Computed values

Within AFQMC, tetragonal ordered CaSe0.5Te0.5 (P4/mmm, #123) is found to have a cohesive energy of 4.171 eV/atom.